Computed values

cubic yttrium sesquioxide in Ia-3, neutral vacant Y site (Va_Y) (site 2 of 2), supercell size: 40 atoms, chemical potential limit: O-rich by r²SCAN+D3(BJ) => formation energy 5.43 eV